DFT results

Q: What does r2SCAN give for Y2PdCuGa4 (Amm2)?
A: The absolute value of the nuclear quadrupole coupling constant of copper is 7.85 MHz and the highest Cu NQR frequency is 3.93 MHz.

Task: estimate the r2SCAN+rVV10 result for Rb2PtI4Br2 (I4/mmm).
Answer: absolute value of the nuclear quadrupole coupling constant of iodine 1342 MHz, highest I NQR frequency 403 MHz, electric field gradient (EFG) Vzz at bromine nuclei 56.2 ×10²¹ V/m², quadrupole asymmetry parameter for bromine 0.00, absolute value of the nuclear quadrupole coupling constant of bromine 420 MHz and highest Br NQR frequency 210 MHz

Q: What does r2SCAN+rVV10 give for SrGa2Se4 (Cccm)?
A: The absolute value of the nuclear quadrupole coupling constant of gallium is 8.57 MHz and the highest Ga NQR frequency is 4.43 MHz.

Q: What does r2SCAN give for Nb4MoSb4 (I4/m)?
A: The absolute value of the nuclear quadrupole coupling constant of molybdenum is 2.70 MHz, the highest Mo NQR frequency is 0.809 MHz, the electric field gradient (EFG) Vzz at antimony nuclei is -16.6 ×10²¹ V/m², the quadrupole asymmetry parameter for antimony is 0.57, the absolute value of the nuclear quadrupole coupling constant of antimony is 218 MHz and the highest Sb NQR frequency is 61.8 MHz.

Q: What does r2SCAN give for Cs2Cr2O7 (C2/c)?
A: The absolute value of the nuclear quadrupole coupling constant of chromium is 10.9 MHz and the highest Cr NQR frequency is 5.57 MHz.

Task: estimate the r2SCAN+U result for Na2NiMn2O6 (C2/m).
Answer: absolute value of the nuclear quadrupole coupling constant of nickel 8.97 MHz, highest Ni NQR frequency 4.55 MHz, electric field gradient (EFG) Vzz at manganese nuclei 1.40 ×10²¹ V/m², quadrupole asymmetry parameter for manganese 0.45, absolute value of the nuclear quadrupole coupling constant of manganese 11.2 MHz and highest Mn NQR frequency 3.23 MHz

Q: What does r2SCAN+U+rVV10 give for Na2LiCuBr5 (Cmc21)?
A: The absolute value of the nuclear quadrupole coupling constant of copper is 79.1 MHz and the highest Cu NQR frequency is 40.0 MHz.

Q: What does r2SCAN give for BiMg2O4 (C2/m)?
A: The absolute value of the nuclear quadrupole coupling constant of magnesium is 6.19 MHz and the highest Mg NQR frequency is 1.81 MHz.

Task: estimate the r2SCAN result for CaAg3Zn2 (Cmcm).
Answer: absolute value of the nuclear quadrupole coupling constant of zinc 5.00 MHz and highest Zn NQR frequency 1.34 MHz

Task: estimate the r2SCAN result for EuNi12B6 (R-3m).
Answer: absolute value of the nuclear quadrupole coupling constant of boron 0.584 MHz and highest B NQR frequency 0.297 MHz

Q: What does r2SCAN give for CsGd(NH2)4 (Cc)?
A: The absolute value of the nuclear quadrupole coupling constant of gadolinium is 136 MHz and the highest Gd NQR frequency is 76.9 MHz.

Task: estimate the r2SCAN result for Ca2LuRuO6 (P21/c).
Answer: absolute value of the nuclear quadrupole coupling constant of lutetium 337 MHz, highest Lu NQR frequency 65.0 MHz, electric field gradient (EFG) Vzz at ruthenium nuclei -1.05 ×10²¹ V/m², quadrupole asymmetry parameter for ruthenium 0.83, absolute value of the nuclear quadrupole coupling constant of ruthenium 11.7 MHz and highest Ru NQR frequency 3.18 MHz

Task: estimate the r2SCAN result for SrGa4Al3 (P4/mmm).
Answer: absolute value of the nuclear quadrupole coupling constant of gallium 17.7 MHz and highest Ga NQR frequency 8.86 MHz

Task: estimate the r2SCAN+rVV10 result for NaB6C6N12H30I (R-3).
Answer: absolute value of the nuclear quadrupole coupling constant of boron 1.37 MHz, highest B NQR frequency 0.785 MHz, electric field gradient (EFG) Vzz at carbon nuclei -6.03 ×10²¹ V/m², quadrupole asymmetry parameter for carbon 0.04, electric field gradient (EFG) Vzz at iodine nuclei -8.96 ×10²¹ V/m² and quadrupole asymmetry parameter for iodine 0.00

Q: What does r2SCAN give for Sr2Ag3Zn2 (C2/m)?
A: The absolute value of the nuclear quadrupole coupling constant of zinc is 15.0 MHz and the highest Zn NQR frequency is 4.50 MHz.

Q: What does r2SCAN give for TaMo2B2 (P4/mbm)?
A: The absolute value of the nuclear quadrupole coupling constant of molybdenum is 1.68 MHz, the highest Mo NQR frequency is 0.503 MHz, the electric field gradient (EFG) Vzz at boron nuclei is -0.26 ×10²¹ V/m², the quadrupole asymmetry parameter for boron is 0.41, the absolute value of the nuclear quadrupole coupling constant of boron is 0.259 MHz and the highest B NQR frequency is 0.133 MHz.

Task: estimate the r2SCAN result for Cr2MnGeN (I4/mcm).
Answer: absolute value of the nuclear quadrupole coupling constant of manganese 37.8 MHz, highest Mn NQR frequency 11.3 MHz, electric field gradient (EFG) Vzz at germanium nuclei -8.39 ×10²¹ V/m², quadrupole asymmetry parameter for germanium 0.00, absolute value of the nuclear quadrupole coupling constant of germanium 39.7 MHz and highest Ge NQR frequency 6.62 MHz

Q: What does r2SCAN give for La2TiRh3As4 (P-4m2)?
A: The absolute value of the nuclear quadrupole coupling constant of titanium is 7.35 MHz and the highest Ti NQR frequency is 1.57 MHz.

Q: What does r2SCAN give for Zr2NiIr3Si4 (P-4m2)?
A: The absolute value of the nuclear quadrupole coupling constant of nickel is 9.34 MHz and the highest Ni NQR frequency is 4.67 MHz.

Q: What does r2SCAN give for Sr2ZrO4 (Pbam)?
A: The absolute value of the nuclear quadrupole coupling constant of zirconium is 55.1 MHz and the highest Zr NQR frequency is 14.6 MHz.

Q: What does r2SCAN+rVV10 give for ordered Rb0.5Na0.5AlBr4 (R-3)?
A: The absolute value of the nuclear quadrupole coupling constant of sodium is 0.207 MHz, the highest Na NQR frequency is 0.104 MHz, the electric field gradient (EFG) Vzz at aluminum nuclei is -0.16 ×10²¹ V/m², the quadrupole asymmetry parameter for aluminum is 0.00, the absolute value of the nuclear quadrupole coupling constant of aluminum is 0.566 MHz and the highest Al NQR frequency is 0.170 MHz.

Task: estimate the r2SCAN result for Cu2NiCr3Se8 (R-3m).
Answer: absolute value of the nuclear quadrupole coupling constant of nickel 4.56 MHz, highest Ni NQR frequency 2.28 MHz, electric field gradient (EFG) Vzz at chromium nuclei -1.04 ×10²¹ V/m², quadrupole asymmetry parameter for chromium 1, absolute value of the nuclear quadrupole coupling constant of chromium 3.78 MHz and highest Cr NQR frequency 2.18 MHz

Q: What does r2SCAN give for TaNb6Ge (R-3m)?
A: The absolute value of the nuclear quadrupole coupling constant of germanium is 9.27 MHz and the highest Ge NQR frequency is 1.54 MHz.

Q: What does r2SCAN give for Pt2CoGa (I4/mmm)?
A: The absolute value of the nuclear quadrupole coupling constant of gallium is 6.18 MHz and the highest Ga NQR frequency is 3.09 MHz.

Task: estimate the r2SCAN+rVV10 result for CrV2Te6 (C2/m).
Answer: absolute value of the nuclear quadrupole coupling constant of chromium 4.06 MHz and highest Cr NQR frequency 2.18 MHz

Task: estimate the r2SCAN result for La2NTeF (I-4m2).
Answer: absolute value of the nuclear quadrupole coupling constant of nitrogen 0.121 MHz, highest N NQR frequency 0.091 MHz, electric field gradient (EFG) Vzz at tellurium nuclei -0.038 ×10²¹ V/m², quadrupole asymmetry parameter for tellurium 0.00, electric field gradient (EFG) Vzz at fluorine nuclei 1.37 ×10²¹ V/m² and quadrupole asymmetry parameter for fluorine 0.00

Q: What does r2SCAN give for CsBe2InF8 (C2/m)?
A: The absolute value of the nuclear quadrupole coupling constant of beryllium is 0.541 MHz, the highest Be NQR frequency is 0.271 MHz, the electric field gradient (EFG) Vzz at indium nuclei is -1.59 ×10²¹ V/m², the quadrupole asymmetry parameter for indium is 0.40, the absolute value of the nuclear quadrupole coupling constant of indium is 29.7 MHz and the highest In NQR frequency is 4.89 MHz.

Task: estimate the r2SCAN result for SrCa2SnH2 (Cmcm).
Answer: absolute value of the nuclear quadrupole coupling constant of hydrogen 0.0046 MHz and highest H NQR frequency 0.0046 MHz

Task: estimate the r2SCAN result for Y2Fe2Al (Immm).
Answer: absolute value of the nuclear quadrupole coupling constant of aluminum 11.0 MHz and highest Al NQR frequency 3.25 MHz

Q: What does r2SCAN+rVV10 give for BaCa2PbI8 (P2/m)?
A: The absolute value of the nuclear quadrupole coupling constant of calcium is 0.445 MHz, the highest Ca NQR frequency is 0.088 MHz, the electric field gradient (EFG) Vzz at lead nuclei is 7.40 ×10²¹ V/m² and the quadrupole asymmetry parameter for lead is 0.46.

Task: estimate the r2SCAN result for LaPt5Ga2 (Immm).
Answer: absolute value of the nuclear quadrupole coupling constant of gallium 26.8 MHz and highest Ga NQR frequency 14.4 MHz

Q: What does r2SCAN give for La2Ru2Ge2B (C2/m)?
A: The absolute value of the nuclear quadrupole coupling constant of ruthenium is 27.1 MHz, the highest Ru NQR frequency is 7.76 MHz, the electric field gradient (EFG) Vzz at germanium nuclei is 10.1 ×10²¹ V/m², the quadrupole asymmetry parameter for germanium is 0.84, the absolute value of the nuclear quadrupole coupling constant of germanium is 47.8 MHz and the highest Ge NQR frequency is 7.49 MHz.